Calculated properties

Task: estimate the r²SCAN+D3(BJ) result for NbW2MoS8 in P3m1.
Answer: heat of formation -1.06 eV atom⁻¹